Simulation summary

[DFT-r2SCAN] Ti2Ga2O7 (space group I4/m), (350) facet: surface energy γ = 1.10 J/m²
[DFT-r2SCAN] PdLi3 (space group Fm-3m), (311) facet (remark: perhaps lowered by a distortion): surface energy γ = 0.73 J/m²
[DFT-r2SCAN] Cu2YSi2 (space group I4/mmm), (103) facet: surface energy γ = 1.42 J/m²
[DFT-r2SCAN] InBiO3 (space group R3c), (0001) facet (remark: may be polar): surface energy γ = 1.16 J/m²
[DFT-r2SCAN] Nb12Ge3Sb (space group Fm-3), (210) facet: surface energy γ = 2.09 J/m²
[r2SCAN+rVV10] Be2GeSe4 (space group I-4), (103) facet (remark: may be polar): surface energy γ = 0.71 J/m²
[DFT-r2SCAN] Si2C (space group P43212), (113) facet (remark: may be polar): surface energy γ = 1.79 J/m²
[DFT-PBEsol] Ti4SiC3 (space group P63/mmc), (10-16) facet: surface energy γ = 3.00 J/m²
[DFT-r2SCAN] Be4ZnSe5 (space group R3m), (11-20) facet: surface energy γ = 0.46 J/m²
[DFT-r2SCAN] CdNaSb (space group Pnma), (010) facet: surface energy γ = 0.43 J/m²
[DFT-r2SCAN] PtMgTeO6 (space group P42nm), (111) facet (remark: may be polar): surface energy γ = 1.70 J/m²
[DFT-r2SCAN] SnPd2Mg (space group Fm-3m), (111) facet: surface energy γ = 1.22 J/m²
[DFT-r2SCAN] Li2Al4NbVN8 (space group P21), (101) surface: surface energy γ = 1.80 J/m²
[DFT-r2SCAN] Nb2TiLa2Ba2O12 (space group R-3), (0001) facet: surface energy γ = 0.60 J/m²
[r2SCAN+rVV10] ordered W0.5Mo0.5Te2 (space group P-6m2), (0001) facet: surface energy γ = 0.19 J/m²
[r2SCAN+rVV10] InSi2P (space group P21/m), (101) facet (remark: may be polar): surface energy γ = 1.26 J/m²
[DFT-r2SCAN] Li3Ag2F4 (space group P3m1), (11-20) surface: surface energy γ = 0.59 J/m²
[DFT-r2SCAN] Mg4Cd2SeS5 (space group P3m1), (01-11) surface (remark: may be polar): surface energy γ = 0.65 J/m²
[DFT-r2SCAN] TcVN4H4 (space group Pmma), (100) facet: surface energy γ = 0.06 J/m²
[DFT-r2SCAN] BeZn3Si2O8 (space group R3), (21-31) facet: surface energy γ = 1.11 J/m²
[DFT-r2SCAN] Sn2PbO6 (space group P21/c), (001) facet: surface energy γ = 1.33 J/m²
[DFT-r2SCAN] Be2CuBS4 (space group I-42m), (110) facet: surface energy γ = 0.58 J/m²
[r2SCAN+rVV10] HgGa4As4Te (space group P1), (10-2) surface: surface energy γ = 0.66 J/m²
[DFT-r2SCAN] Lu4Zr3O12 (space group P-1), (01-2) surface: surface energy γ = 1.07 J/m²
[DFT-r2SCAN] Sn2Ag3Si3P6 (space group I-43m), (110) facet (remark: may be polar): surface energy γ = 0.84 J/m²
[DFT-r2SCAN] orthorhombic FeCaO3, (010) facet: surface energy γ = 1.21 J/m²
[r2SCAN+rVV10] Al2CaSb2 (space group R-3m), (10-11) facet: surface energy γ = 0.79 J/m²
[DFT-r2SCAN] Zn5Ba (space group P6/mmm), (10-10) facet: surface energy γ = 0.71 J/m²
[DFT-r2SCAN] Sc2TcNi (space group P4/mmm), (102) surface: surface energy γ = 1.77 J/m²
[DFT-r2SCAN] Ta2BeSiO8 (space group I-4m2), (112) facet: surface energy γ = 1.43 J/m²
[DFT-r2SCAN] Zn2GeS2 (space group Imm2), (010) facet: surface energy γ = 0.48 J/m²
[DFT-r2SCAN] AuTlS (space group P42/nmc), (112) facet: surface energy γ = 0.23 J/m²